Simulation summary

With HSE06 ΔSCF on r2SCAN+rVV10 geometries, we obtain for a surface Zn atom (bonded to 3 O, and to C and Zn of the adsorbate; 1.2 Å below the adsorbate-free surface's top heavy atom) beside intact adsorbed ZnEt2 on hydroxylated wurtzite ZnO(0001) (5.6 bridging OH/nm²) (coverage 0.92 per nm²) (remark: its lab check passed, but had no case like this; the slab has an unscreened polarization field; the slab's own field lowers the top's lines by roughly 0.2 eV against the substrate's; at best metastable, as a reacted form is lower; a bond of the surface opens) a Zn 2p3/2 chemical shift referenced to the substrate's own Zn 2p3/2 line of 0.74 eV.